{"compound": "SrCa2Pt8Pd", "space_group": "C2/m", "system": "Pd_Pt^{0} (7-fold site), 36-atom host supercell", "method": "GAM", "density of states within about 0.4 eV of the Fermi level [states/eV per atom]": 0.630}
{"compound": "MnGaGe", "space_group": "P4/nmm", "system": "Pb_Ga, 1 of 8 replaced", "method": "HSE06", "remark": "doubtful", "net spin moment of the cell [μB]": 31.13}
{"compound": "Cs4Cl3Br", "space_group": "I4/mmm", "system": "(100) surface, 7.0 Å film", "method": "HSE06", "computed smallest direct gap [eV]": 5.393}
{"compound": "ZrMn2B2 (100) surface", "space_group": "I4/mmm", "system": "d_slab = 6.7 Å", "method": "r2SCAN", "magnetic moment [μB per atom]": 0.9}